Calculated properties

DFT (LDA) predicts that 1L-GeS in the SnS-type phase (in a form that is relaxed from a start with the two planes slid opposite ways, and the metals close together between the chalcogens, on the polar form's lattice) (remark: not checked against measurements) has a ΔE vs. the polar structure of 131.20 meV per 4-atom cell.

rev-vdW-DF2 predicts that the band of the torsion of OH bonded to Si (mixed with the bend of OH bonded to Zr; one mode per cell) at the reacting site before the step Zr-O-H* + Hf(NMe2)4 → Zr-O-Hf(NMe2)3* + HNMe2 (earlier: ZrCl4 binds at O-H and loses Cl as HCl, then H2O replaces the grafted group's Cl with OH, releasing HCl (three times)) on (101)-oriented alpha-cristobalite SiO₂ with 4.9 Q3 Si-OH surface sites per nm² (supercell cross-section 1.6 nm²) (remark: not checked against measurements) has an IR band intensity per simulation cell (electric field along the surface normal) of 8.2 km/mol.

rev-vdW-DF2 predicts that the reaction CoCp(CO)2* + O* → Co(CO)2* + cyclo[CH(O)CHCHCHCH]* on Co(0001) (remark: this method missed its lab check; the path may rise further; a lower path, on which other bonds change too, may exist; only an estimate, as no saddle converged) has an E_act vs. separately adsorbed reactants of 2.76 eV.

ωB97M-V/SMD//B3LYP-D4 predicts that the fourth transition state in the aqueous cleavage of the Si-N bond of SiF₃-NHSi(CH₃)₃ (a cluster model of SiCN) by H₃PO₄ (3 further explicit waters, etchant at 1 mol/L, associative path; at this point: H transfer) has a Si-N WBO (bond to leaving group) of 0.47, a partial charge on the central Si from IAO population analysis of 1.92 e and an IAO charge on the leaving N of -0.91 e.

DFT-HSE06 gives the Ca–C complex (Ca_Al–C_O) in α-Al₂O₃ (charge -1, spin 1, about C1 symmetry, nucleus: O with 4 Al at 1.85 to 2.01 Å, 2.63 Å from the atom with the most spin) a smallest-magnitude principal value of the ¹⁷O hyperfine tensor of -8.21 MHz, an intermediate-magnitude principal value of the ¹⁷O hyperfine tensor of -8.45 MHz, a ¹⁷O principal hyperfine coupling constant (largest in magnitude) of -20.5 MHz and a core-polarisation term of the isotropic ¹⁷O HFCC of 3.02 MHz.

rev-vdW-DF2 predicts that the surface reaction Mo(C₆H₆)₂* → Mo(C₆H₆)* + C₆H₆* on tetragonal MoSi₂(110) (Mo/Si termination) (remark: this method missed its lab check; DFT didn't follow the whole path) has an energy barrier for the surface reaction from the adsorbed initial state of 1.25 eV and a transition-state energy relative to the gas-phase reactant of 0.33 eV.

r2SCAN+rVV10//rev-vdW-DF2 predicts that the reaction SiH₃N(CH₃)₂* → SiH₂N(CH₃)₂* + H* on Si-terminated CoSi₂(111) precovered with 3.6 CO per nm² (cell cross-section 1.12 nm^2) (remark: the same calculation in rev-vdW-DF2 missed its lab check on clean surfaces' barriers) has an energy barrier for the surface reaction from the adsorbed initial state of 0.51 eV.

r2SCAN+rVV10 predicts that a shorted capacitor of wurtzite Ga0.67Sc0.33N (0001) between Ag(111) electrodes (8 cation planes thick, ordered alloy with zigzag chains of the rarer cation, fcc Ag strained to fit the film, abrupt single-domain model, at the interface that the polarization points away from) (remark: not checked against measurements) has a surface density of contacts between the film's N and the electrode's Ag of 10.6 per nm², a shortest N(film)–Ag(electrode) distance of 2.30 Å, an average contact length d_avg from nitrogen in the film to silver in the electrode of 2.32 Å, a surface density of contacts between the film's Ga and the electrode's Ag of 10.6 per nm², a shortest Ga(film)–Ag(electrode) distance of 2.85 Å and an average contact length d_avg from gallium in the film to silver in the electrode of 2.98 Å.

PBEsol ΔSCF on r2SCAN+rVV10 geometries predicts that a C atom (in C8H13HfO; bonded to 3 H and C) of the adsorbed product of the step O-H* + Hf(MeCp)2Me(OMe) → O-Hf(MeCp)Me(OMe)* + MeCpH on hydroxylated monoclinic HfO2(-111), with 2.3 terminal OH and 2.3 bridging OH per nm² (coverage 0.76 per nm²) (remark: not checked against measurements; the product may have lower forms) has a core-level C 1s binding-energy shift (relative to C bonded to 3 H and C in gaseous Hf(MeCp)2Me(OMe)) of -0.39 eV.

B2GP-PLYP-D3(BJ)//ωB97X-D3(BJ) predicts that gaseous Ti(GeH3)(NMe2)3 (name: tris(dimethylamido)(germyl)titanium) (remark: not checked against measurements) has a vertical ionization energy of 7.80 eV, an adiabatic ionization energy of 7.19 eV, a vertical EA of -0.46 eV, an adiabatic electron affinity EA_ad of 0.55 eV and a vertical detachment energy of the anion of 1.15 eV.

r2SCAN+rVV10 gives a free-standing (100) slab of polar orthorhombic (Pca21) Hf₀.₅Zr₀.₅O₂ with 6 cation layers (polarization on c, alternating Hf and Zr layers, (1×2) cell, bare surfaces, 2 Dy-for-Hf substitution and 1 O vacancy per 51 Å² cell, dopants in the middle layers) (remark: not checked against measurements; the doped film is only metastable) an average ECN of Dy of 6.0, an average Dy bond length of 2.231 Å, an average Bader effective charge of Dy of 2.08 e, a minimum Dy–Dy separation of 3.70 Å, a d_min(Dy–V_O) of 2.09 Å and an average change in the vectors between bonded atoms far from any dopant of 0.13 Å.

LDA on r2SCAN+rVV10 geometries predicts that a T-phase (P42/nmc) Hf₀.₅Zr₀.₅O₂ (101) film with 6 layers of metal ions and vacuum on both sides (indexing cell 3.6 × 3.6 × 5.2 Å, Hf–Zr alternating-plane order, bare faces, 2 Sm-for-Hf and 1 O vacancy per 45 Å² cell, dopants in the second cation layer from the surface) (remark: not checked against measurements) has a Sm solution energy with bixbyite Sm₂O₃ as source and monoclinic HfO₂ as sink of -0.766 eV per Sm and a change in the vacuum level difference across the slab relative to the undoped slab (surface closer to the dopants minus surface farther away) of -1.15 eV.

B3LYP-D4/C-PCM gives the fourth transition state in the aqueous cleavage of the Sn-O bond of Sn(CH3)(OH)2-OSn(OH)2CH3 (a cluster model of a tin-oxo resist) by HF2⁻ with NH4⁺ (3 further explicit waters, etchant at 1 mol/L, its parts already together, a path on which the metal first binds the new group; at this point: Sn-O breaks) a Sn(central)–O(leaving) bond length of 2.838 Å and a magnitude of the imaginary wavenumber of 93 cm^-1.

PBEsol on HSE06 geometries gives As replacing Ga in GaP (charge -1, spin 1/2, about C3v symmetry, nucleus: P with 3 Ga at 2.32 Å, 3.17 Å from the atom with the most spin) (remark: a mean over unlike nuclei or directions) a site spin magnetisation (Voronoi-cell integration) of 0.035 electrons.

r2SCAN+rVV10 gives Zr-doped wurtzite ZnO with Zr on 2.08% of cation sites and charge-compensating vacancies on 2.08% of cation sites (unstressed, disorder represented by a single Zn₄₆ZrO₄₈ quasirandom cell) a volume per cation of 23.41 Å^3, an axial ratio c/a of 1.582 and an average internal cell parameter u, in units of c of 0.3865.

rev-vdW-DF2 gives a subsurface P interstitial in TiSi(210) (Si/Ti termination) (axes b < c < a, 1.0 P atoms/nm², most stable site up to 2.15 Å deep) (remark: metastable, as a structure with a displaced host atom lies over 1 eV lower) a signed vertical distance of P above the clean slab's top atoms of -1.39 Å, a nearest-neighbor P–Ti distance of 2.22 Å, a nearest-neighbor P–Si distance of 2.33 Å and an atoms-in-molecules (AIM) charge of phosphorus of -1.44 e.

r2SCAN+rVV10 predicts that the reaction Zn(C2H5)2(g) + H* → ZnC2H5* + C2H6(g) (exchange with a surface group; the molecule's C atom bonds to the surface group's H atom, and the rest of the molecule stays on the surface) at a surface P atom on H-covered In0.5Ga0.5P(001)-2×2 (one H on each dimer, 1.28 nm² cell) (remark: one random arrangement of the alloy) has a TS bond length of the new C-H bond of 1.54 Å, a TS bond length of the scissile Zn-C bond of 2.11 Å, a TS bond length of the scissile P-H bond of 1.64 Å and a lower bound on the imaginary frequency of the transition state of 923 cm^-1.

DFT-r2SCAN predicts that the bound Ar–vacancy pair, with the vacancy on the C site, in cubic TiC in No. 225 (argon with 6 Ti and 12 C in its coordination shell) has a QTAIM atomic charge q(Ar) of -0.25 e and a QTAIM atomic basin volume of Ar of 14.0 Å^3.

DFT-HSE06 gives Si on C's site near the interface of SiO2 on the polar faces of 4H-SiC (model 3) (3.8 Å into the 4H-SiC from interface 1, the Si face, (0001), of 4H-SiC against SiO2, at a site bonded to 4 Si) (remark: one site in one model) a net spin magnetic moment in charge state +1 of 1 μB, a shortest bond distance from the Si atom, to a neighboring Si, charge state +1 of 2.170 Å, an intrinsic atomic orbital charge, Si atom, q = +1 of -0.09 e and a Hirshfeld spin on the main spin-bearing atom, Si, q = +1 of 0.24 μB.

DFT-r2SCAN predicts that vacancy-assisted Rh migration in hexagonal NbN in No. 187 (substitutional on the Nb site, paired with V_Nb) (remark: not checked against measurements) has a binding energy of the solute–vacancy pair (positive values mean binding) of 0.92 eV.

RPBE//rev-vdW-DF2 predicts that the reaction Ni(CH2CHCH2)(Cp)* → Ni(CH2CHCH2)* + (Cp)* on Si-terminated NiSi2(111) precovered with 5.2 CH3 per nm² (cell cross-section 1.15 nm^2) (remark: DFT didn't follow the whole path; the clean surface's value is doubtful; it binds differently on the clean surface) has a change in transition-state energy from the clean surface, with both energies relative to the gas of 1.87 eV.

RPBE ΔSCF on r2SCAN+rVV10 geometries gives a Cl atom (bonded to 3 Pt of the surface; one of 2 alike) of the adsorbed product of the step WCl4* → WCl3* + Cl* (earlier: WCl5 dissociates at its bond to Cl) on clean Pt(111) (surface coverage 0.94 nm⁻²) (remark: not checked against measurements; the program warned about the relaxation's electronic state; the product may have lower forms) a ΔBE(Cl 2p3/2) vs. Cl bonded to H in HCl(g) (adsorbate-free surface work function Φ added) of -3.46 eV.

binary-encounter-Bethe (BEB) theory on Hartree-Fock orbitals with an ωB97M-V threshold predicts that gaseous Mo(C6H6)(CO)2 (name: (benzene)dicarbonylmolybdenum) (remark: not checked against measurements) has a total EI cross section (8 eV) of 0.517 Å² and a total EI cross section (10 eV) of 1.93 Å².

HSE06 on r2SCAN geometries predicts that a Ga atom (bonded to 4 O; 3.78 Å from the defect) at interstitial H (charge +1; as a hydroxyl; nearest metals Ga at 2.2 Å, Ga at 2.4 Å, Ga at 2.5 Å, In at 2.9 Å and Ga at 3.3 Å) in amorphous In-Ga oxide (In:Ga = 1:2) (remark: such values missed their lab check; a learned potential made the glass) has a ⁷¹Ga quadrupolar coupling constant C_Q of -16.7 MHz.

PBEsol ΔSCF on HSE06+D3(BJ) geometries predicts that an Al atom (bonded to 6 O at 1.81 to 2.08 Å; 2.0 Å from the defect's centre; 3.4 Å into the amorphous Al2O3 from the interface) at an O dangling bond (backed by one Al) (charge -1; 1.7 Å into the amorphous Al2O3 from the interface) in a stack of amorphous Al₂O₃ on single-layer WSe₂ (remark: atoms' shifts narrowly missed their lab check; one small model of the interface; includes a wider rearrangement of the stack; a bond of the stack has broken; the defect has rebonded away from its first site; the frozen core made Al's shifts 12% off in test molecules) has a ΔBE (Al 2p, same atom, with defect minus without) of -0.23 eV, an initial-state contribution to the Al 2p core-level shift relative to the same atom without the defect of -0.17 eV and a core-hole screening contribution to the Al 2p shift with respect to the same atom in the absence of the defect of -0.06 eV.

optB88-vdW on rev-vdW-DF2 geometries gives an ordered monolayer of the phosphonic acid C10H6F17O3P (R-PO(OH)2 → RPO3H* + ½ H2, R = 1H,1H,2H,2H-perfluorodecyl) on clean Cu(110) (areal density 3.19 nm⁻², 2-molecule supercell) (remark: this kind of calculation missed its lab check; such changes were mostly too negative; noisy by about 0.05 eV; a thicker slab binds a little more weakly) a Φ_coated − Φ_uncoated of 0.23 eV.

PBE0-D3(BJ)//ωB97X-D3(BJ) gives the gas-phase dissociative ionization e⁻ + La(OEt)3 → La(OEt)2⁺ + OEt + 2 e⁻ (remark: not checked against measurements; a structure keeps a stray imaginary mode) a 0 K thermochemical threshold energy of 9.12 eV.

DFT-r2SCAN gives the vacancy–O complex (V_Al–Oᵢ) in rhombohedral Al₅Mo in No. 167 (18e-site Al vacancy) a defect relaxation volume (192-site supercell) of 0.6 Å^3, a shortest defect–Al distance of 1.83 Å and an O defect to vacant-site-center distance of 1.74 Å.

TASK on r2SCAN geometries gives tungsten-doped Zn₂SnO₄ (P₄₁₂₂) (W on 6.25% of Sn sites, 7.7 × 10²⁰ W atoms per cm³) (non-SOC calculation, ordered array of neutral impurities, host at its undoped r2SCAN lattice constants) (remark: not checked against measurements; dopant states pin the Fermi level, so the carrier count is an estimate) a shift of the valence band maximum on doping, referenced to the host atomic cores of -0.019 eV, a spectral weight retained by the valence band edge of 98 %, a fraction of the valence band edge state on tungsten of 0.1 %, an E_v(minority spin) − E_v(majority spin) of 0.003 eV, a doping-induced conduction band edge shift (aligned at the host cores) of 0.054 eV and a band-unfolding weight of the CBM state of 70 %.

LDA on r2SCAN+rVV10 geometries gives a shorted capacitor of polar (Pca21) ZrO2 (001) between W(110) electrodes (8 cation planes thick, bcc W strained to fit the film, abrupt single-domain model, polarization counted from cubic fluorite, with 1 O added for each outermost cation at its top interface) (remark: not checked against measurements; such voltages were far off in lab checks, mostly with the wrong sign) a built-in bias from the top-minus-bottom electron barrier difference at zero electric displacement of -0.11 V.

r2SCAN+rVV10 predicts that the band of the Ga-O stretch of OH bonded to Ga and W (mixed with the antisymmetric W-F stretch of F bonded to W; Ga-F stretch of F bonded to Ga and W; one mode per cell) at the reacting site before the step O-H* + O-WF5* → (O)2WF4* + HF (earlier: WF6 binds at O-H and loses F as HF) on a-InGaZnO₄ terminated by OH at an areal density of 6.9 nm⁻² (supercell cross-section 1.2 nm²) (remark: one small patch, and a learned potential made the glass) has a mean internuclear distance r of the bonds taking part in the stretch of 1.967 Å, a Cartesian interatomic force constant along the bond of 6.4 eV/Å² and a contribution of the assigned motion to the band of 32 %.

r2SCAN+rVV10 on r2SCAN geometries gives the recoil ejection of O from the surface of fluorinated m-ZrO₂(-111) (18.0 F/nm²) (θ = 50° from the outward normal, φ random over open azimuths, O with 3 O-Zr surface bonds sitting 1.89 Å beneath the highest atom, 1.33 nm² cell, T = 0 K) (remark: not checked against measurements) an energy to remove a neutral O atom to infinity without relaxation of 9.62 eV.